Calculated properties

Y4Ni8AlGaGe6 (I-42m) / HSE06 / density of states within about 0.4 eV of the Fermi energy 0.427 states/eV per atom / ΔH_mix relative to Y₂Ni₄GaGe₃ (P-4m2) and Y₂Ni₄AlGe₃ (P-4m2) -0.450 meV/atom
SnGe₈C (Cm, monoclinic), aluminum replacing germanium (Al_Ge) (site 4 of 8), substituted fraction x = 1/24 / r2SCAN+rVV10+SOC / density of states within about 0.4 eV of the Fermi energy 0.116 states/eV per atom
Rh₂InSi (P4/mmm, tetragonal) / PBEsol / density of states within about 0.4 eV of the Fermi energy 0.337 states/eV per atom
IrCo₂Ni (P4/mmm, tetragonal) / LDA / density of states within about 0.4 eV of the Fermi energy 1.518 states/eV per atom / degree of spin polarisation around EF -17.78 % / maximum spin magnetic moment on a single atom 1.474 Bohr magnetons
bcc Fe (Im-3m) / LDA / density of states within about 0.4 eV of the Fermi energy 1.012 states/eV per atom / degree of spin polarisation around EF 27.46 % / maximum spin magnetic moment on a single atom 2.171 Bohr magnetons; vs expt.: ordered moment = 2.2 μB (bcc, for Fe, 0 K, neutron diffraction)
TaSnS₃Se (P3m1, trigonal) / r2SCAN+D3(BJ) (remark: doubtful) / density of states within about 0.4 eV of the Fermi energy 0.285 states/eV per atom
Ag₈PdZnAl₂ (I4mm, tetragonal), distant dopant pair / LDA / density of states within about 0.4 eV of the Fermi energy 0.308 states/eV per atom
Zr₆BiSb (Pm-3, cubic), arsenic replacing bismuth (As_Bi), substituted fraction x = 1/4 / HSE06 / density of states within about 0.4 eV of the Fermi energy 0.989 states/eV per atom